Calculated properties

r²SCAN ΔSCF on r²SCAN+rVV10 geometries gives a surface Ru atom (bonded to 9 Ru, and to O and C of the adsorbate; level with the adsorbate-free surface's top heavy atom) beside reacted RuCpEt(CO)2 (split into C8H10ORu (on Ru) and CO (on Ru)) on uncovered (0001) face of ruthenium (surface coverage 0.99 nm⁻²) (remark: its lab check passed, but had no case like this; other products may be lower) a Ru 3d5/2 BE (vs. E_F, one-point calibration to experiment) of 279.76 eV, a XPS chemical shift of Ru 3d5/2 from the substrate component of -0.23 eV, a ΔBE_initial(Ru 3d5/2) vs. substrate peak of -0.18 eV and a final-state component of the Ru 3d5/2 CLS (referenced to the substrate line) of -0.05 eV.